DFT results

YNbCoAu (Amm2) was studied in MACE-MPA-0 (machine-learned potential), where its mean atomic volume equals 19.1 Å3/atom.
CeO6Th2 (Immm) (uniaxial strain ε = +0.8% along [001]) was studied in r2SCAN+D4, where its mean atomic volume equals 14.2 Å3/atom.